Computed values

compound & space group & case & functional & remark & result \\
\hline
orthorhombic lanthanum gallate & - & self-trapped hole & r2SCAN meta-GGA & - & trapping energy 0.43 eV; E$_t$ − E$_v$ 1.19 eV; structural distortion energy ΔE$_{dist}$ 0.76 eV \\
Gd11 O24 Y5 & No. 5 & (110) surface, outermost layer GdO$_3$, subsurface 2 Gd and YO$_3$, from the bulk band edges & HSE06 hybrid DFT & - & VBM depth below vacuum 5.57 eV \\
C & Fd-3m & B on C's site next to P on C's site & r2SCAN meta-GGA & - & E$_b$ (energy released on pairing) for B$_{\mathrm{C}}^{1-}$ + P$_{\mathrm{C}}^{1+}$ -> (B$_{\mathrm{C}}$-P$_{\mathrm{C}}$)$^{0}$ 0.86 eV \\
C3 Cr1 Sc2 & No. 55 & - & r2SCAN meta-GGA & - & d$_{NN}$(C–C) 1.48 angstrom; first-neighbor distance r(Cr–C) 1.98 angstrom; first-neighbor distance r(Sc–C) 2.22 angstrom \\
Cu1 Pd1 Si2 Zr1 & No. 119 & dilute Se solute & r2SCAN meta-GGA & it replaces Si & solution enthalpy at the solid solubility limit 2.49 eV; solute relaxation volume 5.8 Å³ per solute atom \\
Ga2Te5 & I4/m & - & r2SCAN+rVV10 with HSE06 band edges & - & p-type Fermi-level pinning energy relative to the valence band maximum 0.18 eV; n-type doping limit below the CBM 0.37 eV \\
L12 Cu$_3$Al & - & neutral missing Al atom, under aluminum-rich conditions & r2SCAN meta-GGA & - & formation energy of the unrelaxed defect 1.83 eV; change in net magnetisation 0.0 μ_B \\
Ba3 P3 Sn1 & No. 14 & substitutional Se impurity at the P site, Wyckoff site 4e at 0.26, 0.7, 0.87, growth conditions giving the lowest defect formation energy & r2SCAN+rVV10 with HSE06 band edges & - & formation energy at the VBM for charge state +1 0.46 eV; formation energy at the VBM for charge state -1 2.37 eV \\